Formula	Space group	Method	Remark	Result
trigonal Mg₁₀MnBi₆Te₂	P3m1	r²SCAN+rVV10	-	theoretical difference between the minimum direct gap and the fundamental band gap of the freestanding monolayer 0.04 eV; IP of the freestanding monolayer 4.80 eV; ΔE_vac across an isolated layer 0.00 eV; theoretical Eg(monolayer) − Eg(bulk) 0.08 eV; net magnetic moment per unit area of a freestanding monolayer 0 μB per nm²
NbNF2	P21/c	r²SCAN+rVV10	-	theoretical difference between the minimum direct gap and the fundamental band gap of the freestanding monolayer 0.17 eV; IP of the freestanding monolayer 9.13 eV; ΔE_vac across an isolated layer 0.00 eV; theoretical Eg(monolayer) − Eg(bulk) -0.03 eV; net magnetic moment per unit area of a freestanding monolayer 0 μB per nm²
rhombohedral HoB₃O₆	R3̄	r²SCAN+rVV10	4f levels left out	theoretical difference between the minimum direct gap and the fundamental band gap of the freestanding monolayer 0.05 eV; IP of the freestanding monolayer 7.36 eV; ΔE_vac across an isolated layer 0.00 eV; theoretical Eg(monolayer) − Eg(bulk) 0.22 eV; E_exf per unit area 20.9 meV/Å^2
monoclinic SnGeS₃	P2₁/m	rev-vdW-DF2	-	theoretical difference between the minimum direct gap and the fundamental band gap of the freestanding monolayer 0.00 eV; IP of the freestanding monolayer 6.07 eV; ΔE_vac across an isolated layer 0.67 eV; theoretical Eg(monolayer) − Eg(bulk) 0.94 eV; net magnetic moment per unit area of a freestanding monolayer 0 μB per nm²